Task: estimate the SCAN0 result for Cu2ZnSnS4 in I-42m.
Answer: calculated largest gap near E_F 2.037 eV and calculated HOMO-LUMO energy gap ΔE_HL 2.037 eV

Task: estimate the DFT-LDA result for Ba4I2STe in Cmmm.
Answer: density of states within about 0.4 eV of the Fermi energy 0.421 states/eV per atom